Simulation summary

TiSn7O16 (Immm, no. 71)
functional: DFT-r2SCAN
remark: without LO-TO splitting
ω_max(Γ): 771 cm⁻¹